First-principles data

| Crystal | Symmetry | Case | Functional | Remark | Result |
|---|---|---|---|---|---|
| Ca2PdZn7 | P-4m2 | point defect B_i^{0}, 30-atom cell, from the pure elements | r2SCAN | doubtful | formation enthalpy 1.4 eV |
| CaCuZnAl | R3m | - | HSE06 | - | electronic DOS in a window of about ±0.4 eV centered on the Fermi energy 0.337 states/eV per atom |
| Np4O4I3Br | I4mm | - | rev-vdW-DF2 | doubtful: the cell and its end members may not have kept one structure | mixing energy relative to NpOI and NpOBr in the P4/nmm structure 4.252 meV atom⁻¹ |
| MgAg2Sn | P4/mmm | Pb substituting for Sn, 1 in 8 | r2SCAN | - | lattice constant a 4.295 Å; lattice constant c 4.232 Å; ⟨d⟩ from the doped site to its 12 NNs 3.061 Å; change in cell volume per atom 0.724 % |